Computed values

| Compound | Symmetry | Case | Method | Remark | Result |
|---|---|---|---|---|---|
| amorphous InGaZnO_x (In/Ga/Zn molar ratio 4/1/1) | - | O atom (bonded to 3 In; 3.16 Å from the defect) at an O vacancy holding one H (charge +1; as H on metal; the missing O was bonded to 4 In; nearest metals In at 2.1 Å, In at 2.2 Å, In at 2.3 Å, In at 2.8 Å and In at 3.8 Å) | r2SCAN | not checked against measurements; a learned potential made the glass; without the cell's charged background, about 0.2 eV higher per unit of positive charge; with the core hole its sign may differ | initial-state O 1s binding energy relative to the average for oxygen in the defect-free film -0.44 eV; O 1s BE shift (initial state only, same atom, defective minus pristine) 0.11 eV |
| amorphous GaZnO_x (Ga/Zn = 1/2) | - | Ga atom (bonded to 5 O; 2.47 Å from the defect) at interstitial H (charge +1; as a hydroxyl; nearest metals Ga at 2.5 Å, Zn at 2.6 Å, Zn at 2.7 Å, Ga at 2.8 Å and Zn at 3.0 Å) | LAK on r2SCAN geometries | such values missed their lab check; a learned potential made the glass; includes a lasting rearrangement of the glass; the sign means little, as η is near 1 | gallium-71 quadrupolar coupling C_Q -10.6 MHz |
| ZnS | P63mc | cleavage on the (0001) plane, wurtzite structure, with a stepped cut in a cell of 7.62 × 7.62 Å at 60° | r2SCAN | not checked against measurements; may depend on the slab's thickness | ideal work of separation to form two relaxed surfaces in the most favorable configuration found with r2SCAN 1.533 J m-2 |
| freestanding (001)-oriented tetragonal HfO2 (P42/nmc) thin film with a thickness of 8 cation layers | - | indices based on a 3.6 × 3.6 × 5.2 Å unit cell, F substituted for 2 O per 25 Å² on each face, 2 F per O removed | HSE06 on r2SCAN+rVV10 geometries | not checked against measurements; it may have no barrier to the lower form; only metastable | specific surface energy (mean of both faces, relative to the crystal and free HF and H2O at 0 K) -0.76 J m-2; E_rel w.r.t. bulk monoclinic P21/c, HF(g) and H2O(g) at 0 K 3.2 meV per cation; reaction energy relative to the bare film per O replaced by 2 F, consuming HF and releasing H2O (negative if favorable) -1.663 eV; IP − IP_bare (each from the bulk valence band edge and averaged over both faces) 0.50 eV |
| bare NiAl(110) surface | - | ordered monolayer of the amine C4H11N (R-NH2 → RNH2*, R = butyl), grafting density 3.46 molecules/nm², 2 per simulation cell | optB88-vdW on rev-vdW-DF2 geometries | not checked against measurements | grafting energy per molecule from the vapour onto the ungrafted surface (favourable when negative) -1.26 eV |
| molybdenum silicide (Mo3Si) | Pm-3n | P bound to the Mo vacancy, P neighboring 6 Mo and 3 Si, vacancy creation included, reference states: P2(g) for added P, elemental molybdenum for removed Mo | r2SCAN | not checked against measurements | solution energy E_sol excluding zero-point energy 0.43 eV; ZPE-corrected solution energy 0.45 eV |
| near-interfacial O_i defect in an a-HfO2/a-InGaZn4O7 stack | - | position 1.6 Å into a-HfO2 from interface 2, 1 O nearest neighbours at charge +2, 1 Hf + 1 In + 2 Zn nearest neighbours at charge -2 | HISS | one site in one model; its depth differs with its charge; the same calculation in HSE06 missed its lab check | (+2/+1) charge transition level above the VBM of amorphous InGaZn4O7 1.27 eV |
| Cu | Fm-3m | Ni-S complex formed by replacing two Cu atoms with one Ni and one S, supercell with 108 lattice sites | r2SCAN | - | Ni–S distance in the lowest-energy configuration found 2.21 Å |
| gas-phase dissociation BBr3(NHMe2)⁺ → BBr2(NHMe2)⁺ + Br | - | - | ωB97M-V//ωB97X-D3(BJ) | not checked against measurements | E_diss at 0 K 0.44 eV |
| clean hexagonal La2O3(0001) | - | Si atom (in H2ISi; bonded to 2 H and I, and to O of the surface) of reacted SiH2I2 (split into H2ISi (on La and O) and I (on La)), adsorbate coverage of 0.83 per nm² | PBEsol ΔSCF on r2SCAN+rVV10 geometries | its lab check passed, but had no case like this; other products may be lower; a little less sure, as it converged slowly | binding energy Eb of the silicon 2p3/2 level with respect to the vacuum level of the surface without adsorbates (calibrated to one measured line) 106.23 eV |
| amorphous InGaO_x (In/Ga = 1/2) | - | In atom (bonded to 5 O at 2.09 to 2.21 Å), sample 5, generated by quenching, no defect introduced | LAK on r2SCAN geometries | such values missed their lab check, which had only other elements; a learned potential made the glass | ¹¹⁵In quadrupolar coupling constant C_Q 332 MHz |
| dissociation of adsorbed N2O into adsorbed NO and N on Rh(111) with 1.9 preadsorbed Cp ligands per nm² | - | lateral cell area: 1.57 nm² | RPBE//rev-vdW-DF2 | the clean surface's cell may differ in width | change in transition-state energy from the clean surface, with both energies relative to the gas -0.18 eV |
| surface step AlH(acac)* → AlH* + acac* on the Pt(111) surface | - | acac: acetylacetonate | RPBE//rev-vdW-DF2 | a pose with a barely broken bond is lower; DFT didn't follow the whole path | reaction barrier measured from the adsorbed reactant 1.29 eV |
| nickel silicide (NiSi) | Pnma | bismuth impurity atoms dissolved, rich limits from the elemental reference phases or the onset of spontaneous vacancy formation, neglecting secondary compound phases | optB86b-vdW on r2SCAN geometries | the same calculation in r2SCAN missed its lab check | Ni-rich equilibrium activation enthalpy of diffusion via V_Si, with its most stable site as the zero of energy 1.56 eV; equilibrium activation energy Q for diffusion via Si vacancies in the Si-rich limit, measured from its lowest-energy site 2.54 eV |
| α-Al2O3 | R-3c | substitutional vanadium on the Al site, charge -1, spin 3/2, about C3 symmetry, nucleus: Al with 6 O at 1.86 to 1.99 Å, 3.51 Å from the atom with the most spin, mean of 3 alike | DD-PBE0 on HSE06 geometries | the isotropic part lacks core polarization | isotropic component of the aluminum-27 hyperfine interaction 3.79 MHz; ²⁷Al dipolar hyperfine coupling b (A∥ = a_iso + 2b) 0.60 MHz |
| rock-salt ZrN | Fm-3m | Ge migration by the vacancy mechanism, path: the lowest for long-range travel, on Zr's site, paired with a vacancy of Zr | PBEsol | a rival form or path lies close; not checked against measurements | migration energy Em at ΔV/V0 = -1.5% (hydrostatic) 3.462 eV; migration energy Em at ΔV/V0 = +1.5% (hydrostatic) 3.102 eV; activation energy for migration in the most favorable orientation, (001) biaxial strain of -2% 3.571 eV; activation energy for migration in the most favorable orientation, (001) biaxial strain of +2% 2.812 eV; lowest migration barrier over all orientations with uniaxial stress along [100] giving -1% strain 3.319 eV; lowest migration barrier over all orientations with uniaxial stress along [100] giving +1% strain 3.179 eV |